Computed values

Task: estimate the DFT-r2SCAN result for a near-interface O vacancy with incorporated H in the HfO<sub>2</sub>/Si(001) stack (6.5 Å into the amorphous HfO2 from interface 1, the upper (001) face of Si against HfO2) (remark: one site in one model; a lower structure may be missing; not checked against measurements).
Answer: binding energy (positive if bound) relative to interstitial H 6.9 Å into the amorphous HfO2 (Fermi level at the VBM of Si) 0.39 eV and binding energy (positive if bound) relative to interstitial H 6.9 Å into the amorphous HfO2 (Fermi level at mid-gap of Si) 1.15 eV